Calculated properties

Zr3Pd2In (P4/mmm)
functional: DFT-r2SCAN
remark: doubtful: the k-mesh, or the interpolation on it, may be too coarse
lattice constant a: 3.128 Å
lattice constant c: 11.97 Å

Pt₂YB (P3₂12, trigonal), Ni dopant on a Pt site (Ni_Pt), 1 in 18
functional: DFT-r2SCAN
lattice constant a: 5.316 Å
lattice constant c: 7.914 Å
mean distance from the doped site to its 2 nearest neighbours: 1.970 Å
change in volume per atom: -0.909 %